compound & case & functional & remark & result \\
\hline
non-crystalline In–Ga–Zn oxide with [In]:[Ga]:[Zn] = 2:1:3 & Zn atom (bonded to 4 O at 1.93 to 2.04 Å), defect-free, melt-quenched sample 6 & HSE06 on r2SCAN geometries & such values missed their lab check; a learned potential made the glass; the sign means little, as η is near 1 & quadrupole coupling C_Q of ⁶⁷Zn 25.6 MHz \\
a-In-Zn-O (cation ratio In:Zn = 2:1) & Zn atom (bonded to 4 O; 3.73 Å from the defect) at interstitial H (charge +1; as a hydroxyl; nearest metals Zn at 2.4 Å, In at 2.5 Å, Zn at 2.5 Å, In at 2.9 Å and Zn at 3.1 Å) & HSE06 on r2SCAN geometries & such values missed their lab check; a learned potential made the glass & quadrupole coupling C_Q of ⁶⁷Zn 17.3 MHz \\
a-Ga-Zn-O (cation ratio Ga:Zn = 1:5) & Zn atom (bonded to 4 O; 3.99 Å from the defect) at an O vacancy holding one H (charge -1; as H on metal; the missing O was bonded to 4 Zn; nearest metals Zn at 1.6 Å, Zn at 1.8 Å, Zn at 2.1 Å, Zn at 2.3 Å and Zn at 3.1 Å) & DFT (r2SCAN) & such values missed their lab check; a learned potential made the glass; it may ionize in a larger cell; metals trap two of the electrons, and in HSE06 such forms are almost never as stable as charge +1 & quadrupole coupling C_Q of ⁶⁷Zn -20.8 MHz; field-gradient asymmetry η 0.28 \\
a-Ga-Zn-O (cation ratio Ga:Zn = 2:1) & Zn atom (bonded to 4 O; to 5 O without the defect; 2.41 Å from the defect) at an O vacancy (charge +2; the missing O was bonded to 2 Ga and 2 Zn; nearest metals Ga at 2.1 Å, Ga at 2.3 Å, Zn at 2.4 Å, Zn at 2.7 Å and Ga at 3.6 Å) & DFT (r2SCAN) & such values missed their lab check; a learned potential made the glass & quadrupole coupling C_Q of ⁶⁷Zn -23.3 MHz; field-gradient asymmetry η 0.31 \\
a-In-Zn-O (cation ratio In:Zn = 1:5) & Zn atom (neighbours O at 1.88, 1.89 and 1.89 Å; nearest metal Zn at 2.74 Å; 2.58 Å from the defect) at an O vacancy (charge +2; the missing O was bonded to 2 In and 2 Zn; nearest metals Zn at 2.0 Å, In at 2.4 Å, Zn at 2.6 Å, In at 2.9 Å and Zn at 3.3 Å) & DFT (r2SCAN) & such values missed their lab check; a learned potential made the glass & quadrupole coupling C_Q of ⁶⁷Zn 53.7 MHz; field-gradient asymmetry η 0.11 \\
amorphous In-Zn oxide (In:Zn = 1:3) & Zn atom (bonded to 3 O; 3.94 Å from the defect) at an O vacancy holding one H (charge +1; as H on metal; the missing O was bonded to 1 In and 3 Zn; nearest metals Zn at 1.8 Å, In at 2.1 Å, Zn at 2.5 Å, Zn at 2.6 Å and Zn at 2.9 Å) & DFT (r2SCAN) & such values missed their lab check; a learned potential made the glass & quadrupole coupling C_Q of ⁶⁷Zn 47.5 MHz; field-gradient asymmetry η 0.67 \\
amorphous Ga-Zn oxide (Ga:Zn = 1:1) & Zn atom (bonded to 4 O at 1.97 to 2.20 Å), defect-free, quenched sample 7 & DFT (r2SCAN) & such values missed their lab check; a learned potential made the glass & quadrupole coupling C_Q of ⁶⁷Zn 36.1 MHz; field-gradient asymmetry η 0.26 \\
non-crystalline In–Ga–Zn oxide with [In]:[Ga]:[Zn] = 1:1:2 & Zn atom (bonded to 4 O; 2.62 Å from the defect) at interstitial H (charge -1; as H on metal; nearest metals Zn at 1.6 Å, Zn at 1.9 Å, Ga at 2.5 Å, Zn at 2.6 Å and Ga at 3.0 Å) & LAK on r2SCAN geometries & such values missed their lab check; a learned potential made the glass; usually not the lowest form at this charge & quadrupole coupling C_Q of ⁶⁷Zn 24.8 MHz \\
a-In-Zn-O (cation ratio In:Zn = 5:1) & Zn atom (neighbours O at 1.96, 1.96, 1.96 and 2.03 Å; nearest metal In at 3.07 Å; 2.4 Å from the defect) at interstitial H (charge +1; as a hydroxyl; nearest metals Zn at 2.4 Å, In at 2.6 Å, In at 2.7 Å, In at 2.8 Å and Zn at 2.8 Å) & DFT (r2SCAN) & such values missed their lab check; a learned potential made the glass & quadrupole coupling C_Q of ⁶⁷Zn 17.2 MHz; field-gradient asymmetry η 0.21 \\
non-crystalline In–Ga–Zn oxide with [In]:[Ga]:[Zn] = 2:3:1 & Zn atom (bonded to 4 O; 2.79 Å from the defect) at an O vacancy (charge +2; the missing O was bonded to 1 In and 2 Ga; nearest metals Ga at 2.3 Å, Ga at 2.4 Å, In at 2.6 Å, Zn at 2.8 Å and Ga at 3.1 Å) & LAK on r2SCAN geometries & such values missed their lab check; a learned potential made the glass; includes a lasting rearrangement of the glass & quadrupole coupling C_Q of ⁶⁷Zn 18.0 MHz \\
amorphous In-Zn oxide (In:Zn = 1:1) & Zn atom (bonded to 4 O; 3.84 Å from the defect) at an O vacancy with one H 3.6 Å away (charge -1; as H on metal; the missing O was bonded to 1 In and 3 Zn; the metals nearest to the vacant site are In at 2.0 Å, Zn at 2.1 Å, In at 2.4 Å, In at 2.6 Å and Zn at 3.1 Å) & DFT (r2SCAN) & such values missed their lab check; a learned potential made the glass; it may ionize in a larger cell; metals trap two of the electrons, and in HSE06 such forms are almost never as stable as charge +1 & quadrupole coupling C_Q of ⁶⁷Zn 19.1 MHz; field-gradient asymmetry η 0.20 \\
amorphous In-Ga-Zn oxide (In:Ga:Zn = 2:1:1) & Zn atom (bonded to 4 O; 3.49 Å from the defect) at interstitial H (charge -1; as H on metal; nearest metals In at 1.8 Å, In at 2.7 Å, Zn at 2.8 Å, Zn at 2.9 Å and Zn at 3.5 Å) & HSE06 on r2SCAN geometries & such values missed their lab check; a learned potential made the glass; usually not the lowest form at this charge & quadrupole coupling C_Q of ⁶⁷Zn 21.9 MHz \\
amorphous In-Ga-Zn oxide (In:Ga:Zn = 5:1:6) & Zn atom (bonded to 4 O at 1.94 to 2.05 Å) (the lower in coupling of 2 such), defect-free, quenched sample 6 & HSE06 on r2SCAN geometries & such values missed their lab check; a learned potential made the glass & quadrupole coupling C_Q of ⁶⁷Zn 19.8 MHz \\
non-crystalline In–Ga–Zn oxide with [In]:[Ga]:[Zn] = 1:3:6 & Zn atom (bonded to 4 O at 1.88 to 2.00 Å), defect-free, melt-quenched sample 5 & DFT (r2SCAN) & such values missed their lab check; a learned potential made the glass & quadrupole coupling C_Q of ⁶⁷Zn -18.8 MHz; field-gradient asymmetry η 0.70 \\
non-crystalline In–Ga–Zn oxide with [In]:[Ga]:[Zn] = 4:1:1 & Zn atom (neighbours O at 1.93, 1.98, 2.00 and 2.40 Å; H at 1.69 Å; nearest metal Ga at 2.92 Å; 1.69 Å from the defect) at interstitial H (charge -1; as H on metal; nearest metals Zn at 1.7 Å, In at 1.8 Å, Ga at 2.8 Å, In at 3.3 Å and In at 3.4 Å) & LAK on r2SCAN geometries & such values missed their lab check; a learned potential made the glass; usually not the lowest form at this charge & quadrupole coupling C_Q of ⁶⁷Zn -21.6 MHz; field-gradient asymmetry η 0.49 \\
amorphous In-Ga-Zn oxide (In:Ga:Zn = 10:1:1) & Zn atom (neighbours O at 1.93, 1.97, 2.01 and 2.02 Å; nearest metal In at 3.07 Å; 2.23 Å from the defect) at an O vacancy (charge +2; the missing O was bonded to 2 In and 1 Zn; nearest metals Zn at 2.2 Å, In at 2.3 Å, In at 2.9 Å, Ga at 3.0 Å and In at 3.6 Å) & DFT (r2SCAN) & such values missed their lab check; a learned potential made the glass & quadrupole coupling C_Q of ⁶⁷Zn 27.1 MHz; field-gradient asymmetry η 0.23 \\
a-In-Zn-O (cation ratio In:Zn = 1:2) & Zn atom (bonded to 5 O at 2.02 to 2.19 Å), defect-free, melt-quenched sample 6 & HSE06 on r2SCAN geometries & such values missed their lab check; a learned potential made the glass & quadrupole coupling C_Q of ⁶⁷Zn 20.6 MHz \\
a-Ga-Zn-O (cation ratio Ga:Zn = 1:2) & Zn atom (bonded to 4 O; 3.85 Å from the defect) at an O vacancy (charge +2; the missing O was bonded to 2 Ga and 2 Zn; nearest metals Zn at 2.1 Å, Ga at 2.2 Å, Ga at 2.5 Å, Zn at 2.6 Å and Zn at 3.1 Å) & LAK on r2SCAN geometries & such values missed their lab check; a learned potential made the glass; includes a lasting rearrangement of the glass & quadrupole coupling C_Q of ⁶⁷Zn 23.6 MHz \\
non-crystalline In–Ga–Zn oxide with [In]:[Ga]:[Zn] = 1:4:1 & Zn atom (bonded to 5 O; to 4 O without the defect; 3.08 Å from the defect) at an O vacancy with one H 2.6 Å away (charge -1; as H on metal; the missing O was bonded to 1 In and 2 Ga; the metals nearest to the vacant site are Ga at 1.4 Å, In at 1.9 Å, Ga at 2.1 Å, Zn at 3.1 Å and Ga at 3.4 Å) & HSE06 on r2SCAN geometries & such values missed their lab check; a learned potential made the glass; metals trap two of the electrons, and in HSE06 such forms are almost never as stable as charge +1 & quadrupole coupling C_Q of ⁶⁷Zn 15.6 MHz \\
non-crystalline In–Ga–Zn oxide with [In]:[Ga]:[Zn] = 2:1:2 & Zn atom (with a share of the trapped electrons; neighbours O at 1.94, 2.04 and 2.06 Å; nearest metal Zn at 2.44 Å; 4.71 Å from the defect) at interstitial H (charge -1; as a hydroxyl; nearest metals Zn at 2.6 Å, In at 2.6 Å, In at 2.9 Å, In at 2.9 Å and In at 3.0 Å) & LAK on r2SCAN geometries & such values missed their lab check; a learned potential made the glass; it may ionize in a larger cell; metals trap two of the electrons, and in HSE06 such forms are almost never as stable as charge +1 & quadrupole coupling C_Q of ⁶⁷Zn -16.4 MHz; field-gradient asymmetry η 0.69 \\
non-crystalline In–Ga–Zn oxide with [In]:[Ga]:[Zn] = 1:2:1 & Zn atom (bonded to 4 O; 3.72 Å from the defect) at an O vacancy holding two H (charge +2; as one H on metal and a hydroxyl; the missing O was bonded to 1 In, 1 Ga and 1 Zn; nearest metals Zn at 1.9 Å, Ga at 2.1 Å, In at 2.9 Å, Ga at 3.3 Å and Ga at 3.3 Å) & LAK on r2SCAN geometries & such values missed their lab check; a learned potential made the glass & quadrupole coupling C_Q of ⁶⁷Zn 44.8 MHz \\
non-crystalline In–Ga–Zn oxide with [In]:[Ga]:[Zn] = 3:2:1 & Zn atom (bonded to 4 O; 2.10 Å from the defect) at an O vacancy (charge +2; the missing O was bonded to 1 In, 1 Ga and 1 Zn; nearest metals Ga at 2.1 Å, Zn at 2.1 Å, In at 2.2 Å, Ga at 3.1 Å and Ga at 3.3 Å) & DFT (r2SCAN) & such values missed their lab check; a learned potential made the glass & quadrupole coupling C_Q of ⁶⁷Zn 23.6 MHz; field-gradient asymmetry η 0.87 \\
InGaZnO₄ (amorphous, low density, 5.53 g/cm³) & Zn atom (bonded to 4 O; 3.34 Å from the defect) at an O vacancy holding one H (charge -1; as H on metal; the missing O was bonded to 1 Ga and 2 Zn; nearest metals Zn at 1.2 Å, Zn at 1.8 Å, Ga at 1.9 Å, Zn at 3.3 Å and Ga at 3.8 Å) & LAK on r2SCAN geometries & such values missed their lab check; a learned potential made the glass; it may ionize in a larger cell; metals trap two of the electrons, and in HSE06 such forms are almost never as stable as charge +1 & quadrupole coupling C_Q of ⁶⁷Zn -28.3 MHz \\
non-crystalline In–Ga–Zn oxide with [In]:[Ga]:[Zn] = 1:3:2 & Zn atom (bonded to 4 O; 3.83 Å from the defect) at an O vacancy holding two H (charge 0; as two H on metals; the missing O was bonded to 1 Ga and 3 Zn; nearest metals Zn at 1.7 Å, Zn at 2.0 Å, Ga at 2.3 Å, Zn at 2.9 Å and Ga at 3.2 Å) & LAK on r2SCAN geometries & such values missed their lab check; a learned potential made the glass & quadrupole coupling C_Q of ⁶⁷Zn -15.5 MHz \\